Calculated properties

With r2SCAN+rVV10, we obtain for PaTlCl6 (#12) a me* (DOS) of 33 m₀, a 300 K effective density of conduction-band states NC of 4.7e+21 cm^-3, a gap to the next-higher conduction band of 0.18 eV, a hole eff. mass of 1.7 m₀, a hole density-of-states effective mass of 1.8 m₀ and an effective DOS Nv (T = 300 K) of 6e+19 cm^-3.
With r2SCAN meta-GGA, we obtain for Cu3Pd6Ni2 (#2) a magnetic moment on the nickel atom of 1.11 μ_B.
With HSE06 hybrid DFT, we obtain for Sr7SiN6 (Pbcn) a computed direct gap Eg^dir of 2.20 eV and a computed fundamental gap including spin–orbit effects of 2.20 eV.
With r2SCAN shifted to the HSE06 gap, we obtain for GdLiOS (#129) a refractive index for 589 nm light polarised normal to the c axis of 2.29 and a nc(589 nm) of 2.20.
With r2SCAN meta-GGA, we obtain for LaScZnGa (F-43m) a Zn 3d orbital occupancy per atom of 9.9, a centre of gravity of the occupied Zn 3d states with respect to the Fermi energy of -7.28 eV, a Ga 4s orbital occupancy per atom of 1.3, a centre of gravity of the occupied Ga 4s states with respect to the Fermi energy of -6.00 eV, a Ga 4p orbital occupancy per atom of 2.6 and a centre of gravity of the occupied Ga 4p states with respect to the Fermi energy of -1.77 eV.
With r2SCAN+rVV10, we obtain for Cs2MnNp2Se6 (C2/m) a barycentre of the filled part of the Np 5f band referenced to the valence band edge Ev of -0.94 eV, a Se 4p orbital occupancy per atom of 4.7 and a barycentre of the filled part of the Se 4p band referenced to the valence band edge Ev of -1.98 eV.
With r2SCAN+rVV10, we obtain for RhNbTe4 (#31) a Rh 4d projected DOS at the Fermi level (states/eV per Rh atom) of 0.040, a Nb 4d projected DOS at the Fermi level (states/eV per Nb atom) of 0.40, a Te 5s projected DOS at the Fermi level (states/eV per Te atom) of 0.004 and a Te 5p projected DOS at the Fermi level (states/eV per Te atom) of 0.092.
With r2SCAN meta-GGA, we obtain for Eu2Cu6P5 (I4/mmm) a Eu 5d projected DOS at the Fermi level (states/eV per Eu atom) of 0.15, a Eu 4f projected DOS at the Fermi level (states/eV per Eu atom) of 0.47, a Cu 3d projected DOS at the Fermi level (states/eV per Cu atom) of 0.080 and a P 3p projected DOS at the Fermi level (states/eV per P atom) of 0.20.